r2SCAN+U+rVV10 predicts that Cu(NO₃)₂ (copper dinitrate) (Cmc2₁) has a mass per unit volume of 2.75 g/cm3.
r2SCAN predicts that LuNi (Cmcm) has a mass per unit volume of 10.54 g/cm3, a decomposition energy (negative if stable) of -44 meV per atom, a cohesive energy of the solid of 4.94 eV/atom and a total DOS at the Fermi energy of 0.63 per eV per atom.
Measurements on InS (Pnnm) find a density of 5.18 g/cm³. rev-vdW-DF2 predicts that InS (indium(II) sulfide) (C2/m) has a mass per unit volume of 4.64 g/cm3 and a decomposition energy (negative if stable) of 52 meV per atom.
r2SCAN predicts that ordered Hg₀.₂₅Cd₀.₇₅O (Pmn2₁) has a mass per unit volume of 7.54 g/cm3, a decomposition energy (negative if stable) of 111 meV per atom and a cohesive energy of the solid of 2.81 eV/atom.
In the lab, WO3 (P21/c) shows a density of 7.16 g/cm³ (specific gravity) and a cohesive energy of 2439.8 kJ/mol (atomisation enthalpy at 298 K). r2SCAN gives WO3 (P1) a mass per unit volume of 5.88 g/cm3, a decomposition energy (negative if stable) of 482 meV per atom and a cohesive energy of the solid of 5.95 eV/atom.
r2SCAN gives KWO₃ (P6₃/mmc) a mass per unit volume of 6.94 g/cm3, a decomposition energy (negative if stable) of 57 meV per atom, a cohesive energy of the solid of 5.74 eV/atom and a total DOS at the Fermi energy of 0.18 per eV per atom.
r2SCAN gives Sr2Cu2ZnO2Te2 (I4/mmm) a mass per unit volume of 6.41 g/cm3, a decomposition energy (negative if stable) of 55 meV per atom and a cohesive energy of the solid of 4.03 eV/atom.
SCAN gives Cu₉O₂ (C2/m) a mass per unit volume of 7.90 g/cm3 and a total DOS at the Fermi energy of 0.25 per eV per atom.
r2SCAN predicts that full-Heusler Fe₂TiGe (Fm3̄m) has a mass per unit volume of 8.18 g/cm3 and a cohesive energy of the solid of 4.76 eV/atom.
r2SCAN gives CaMg₂AsP (P2₁/m) a mass per unit volume of 2.89 g/cm3, a decomposition energy (negative if stable) of 3 meV per atom and a cohesive energy of the solid of 3.50 eV/atom.
PBEsol predicts that Na₄Ni₇O₁₆ (P1̄) has a mass per unit volume of 4.26 g/cm3 and a decomposition energy (negative if stable) of 1 meV per atom.
PBEsol gives TcGaGe (Cmcm) a mass per unit volume of 9.39 g/cm3 and a decomposition energy (negative if stable) of -13 meV per atom.
r2SCAN+rVV10 gives LiSr₃AlSb₂Se₂ (R3m) a mass per unit volume of 4.46 g/cm3, a decomposition energy (negative if stable) of 39 meV per atom and a cohesive energy of the solid of 3.94 eV/atom.
PBEsol gives CeThO₄ (R3̄m) a mass per unit volume of 8.79 g/cm3 and a decomposition energy (negative if stable) of 8 meV per atom.
r2SCAN gives LiPa₃O₈ (P6̄2c) a mass per unit volume of 7.70 g/cm3 and a cohesive energy of the solid of 7.27 eV/atom.
r2SCAN predicts that BaMg20B32 (P6/mmm) has a mass per unit volume of 2.59 g/cm3, a decomposition energy (negative if stable) of 68 meV per atom, a cohesive energy of the solid of 4.55 eV/atom and a total DOS at the Fermi energy of 0.20 per eV per atom.